First-principles data

| formula | space group | system | functional | specific surface energy [J/m^2] |
|---|---|---|---|---|
| orthorhombic Ga3As2Sb(1 0 0) | Imm2, No. 44 | 8.3 Å film | PET-OMat-S (machine-learned potential) | 0.48 |